Simulation summary

Within r2SCAN, harmonic, AgCu (P4/nmm, No. 129) is found to have a lowest zone-center optical phonon frequency from r2SCAN (imaginary modes shown as negative) of 38 1/cm, an ω<sub>max</sub>(Γ) (r2SCAN, no LO-TO splitting) of 241 1/cm, a min. cell-doubling phonon freq. (r2SCAN, imaginary as negative) of 14 1/cm, a phonon ω<sub>min</sub> (r2SCAN, negative if imaginary, else 0) of 0 1/cm, a maximum phonon wavenumber at the r2SCAN level of 250 1/cm and an avg. phonon freq. (DFT, r2SCAN) of 136 1/cm.
Within r2SCAN+rVV10, BaCu3Sb2 (C2/m) is found to have a density of 7.23 g cm⁻³, an energy relative to the most stable decomposition products of 48 meV atom⁻¹, a cohesive energy (E<sub>coh</sub>) of 3.78 eV per atom and a density of states at the Fermi level of 0.23 per eV per atom.
B on C's site in Al4C2SeS (I-4) was studied in the study of a defect (r2SCAN, against HSE06's band edges), where its E<sub>form</sub> (mid-gap Fermi level, growth conditions favoring the defect) equals 1.86 eV.
Within r2SCAN meta-GGA, Al<sub>4</sub>MnSc (I4/mmm, No. 139) is found to have a V/N of 16.0 A^3/atom.
Rb2Cr2O7 (C2/c) was studied in r2SCAN meta-GGA, where its computed band gap equals 3.11 eV.
Na<sub>6</sub>Si<sub>2</sub>Se<sub>7</sub> (C2/c, No. 15) was studied in HSE06 hybrid DFT, where its computed band gap equals 3.32 eV.
Ni<sub>6</sub>WTi (Pmm2, No. 25) was studied in r2SCAN meta-GGA, where its density equals 10.53 g cm⁻³, its energy relative to the most stable decomposition products equals 14 meV atom⁻¹, its cohesive energy (E<sub>coh</sub>) equals 5.32 eV per atom and its density of states at the Fermi level equals 0.71 per eV per atom.
Bi2Si2O7 (P21/c) was studied in r2SCAN meta-GGA, where its magnetic moment equals 0.00 Bohr magnetons per atom.
Within the study of doping limits (r2SCAN, against HSE06's band edges), GaHg<sub>2</sub>AgS<sub>4</sub> (I-42m, No. 121) is found to have an n-type doping limit below the CBM of -0.19 eV and a p-type pinning level E<sub>pin</sub> − E<sub>VBM</sub> of 0.54 eV.
MoLu<sub>2</sub>O<sub>6</sub> (C2/c, No. 15) was studied in HSE06 hybrid DFT, where its static dielectric constant equals 17.9.
The (102) facet of Ta<sub>3</sub>PrO<sub>9</sub> (P2<sub>1</sub>/m, No. 11) was studied in r2SCAN meta-GGA, where its surface energy σ equals 1.05 J/m².
LaRh5Si2 (Immm) was studied in r2SCAN meta-GGA, where its V/N equals 16.1 A^3/atom.
Sn<sub>3</sub>Zn<sub>3</sub>Cu<sub>6</sub>Se<sub>4</sub>S<sub>8</sub> (Cm, No. 8) was studied in HSE06 hybrid DFT, where its magnetic moment equals 0.00 Bohr magnetons per atom.
Within r2SCAN meta-GGA, the (10-1) facet of PdSr<sub>3</sub>Li (P-1, No. 2) is found to have a surface energy σ of 0.41 J/m².
The (10-11) facet of AlB2-type YB<sub>2</sub> (P6/mmm, No. 191) was studied in r2SCAN+rVV10, where its surface energy σ equals 2.03 J/m².
Within r2SCAN+rVV10, the (20-1) facet of Ga<sub>3</sub>AsTe<sub>3</sub> (Cm, No. 8) is found to have a surface energy σ of 0.54 J/m².
Within RPBE, the (102) surface of Co2Si (Amm2) (slab: large) is found to have a RPBE-calculated oxygen adsorption energy ΔE_O* of -0.028 eV.
Experimentally, In (I4/mmm) has a mean surface energy of 0.6 J/m². The (103) facet of face-centered tetragonal In was studied in r2SCAN meta-GGA, where its surface energy σ equals 0.38 J/m².
Within r2SCAN meta-GGA, Fe2Al3 (I4/mmm) is found to have a V/N of 12.4 A^3/atom.
Within r2SCAN+rVV10, NaSbI4 (P2/c) is found to have a magnetic moment of 0.00 Bohr magnetons per atom.
Al<sub>8</sub>IrHf<sub>2</sub> (P4/mmm, No. 123) was studied in r2SCAN meta-GGA, where its shear modulus of elasticity equals 75 GPa and its Young modulus equals 186 GPa.
Within r2SCAN meta-GGA, Sc5Re2C7 (Cmmm) is found to have a surface energy γ of the lowest-energy face in its most stable termination of 1.49 J/m² and a Φ (lowest-energy face, lowest-energy termination) of 3.40 eV.
beta-Cu<sub>2</sub>BaS<sub>2</sub> was studied in r2SCAN+rVV10, where its density equals 5.80 g cm⁻³, its energy relative to the most stable decomposition products equals 8 meV atom⁻¹ and its cohesive energy (E<sub>coh</sub>) equals 4.45 eV per atom.
The (010) facet of GaTiGe (Cmcm, No. 63) was studied in r2SCAN meta-GGA, where its surface energy σ equals 1.13 J/m².